{"formula": "tetragonal Ag2HgGeSe4", "sg": "No. 121", "xc": "r2SCAN+rVV10", "dip position in the reflection spectrum [nm]": 470, "R_min at the reflectivity dip [%]": 24}
{"formula": "tetragonal Zr5Rh4Pd", "sg": "No. 123", "xc": "r2SCAN", "dip position in the reflection spectrum [nm]": 490, "R_min at the reflectivity dip [%]": 30}
{"formula": "D019 Ti3Al", "xc": "r2SCAN", "dip position in the reflection spectrum [nm]": 670, "R_min at the reflectivity dip [%]": 53}
{"formula": "tetragonal Mg2IrZn6", "sg": "No. 136", "xc": "r2SCAN", "dip position in the reflection spectrum [nm]": 430, "R_min at the reflectivity dip [%]": 58}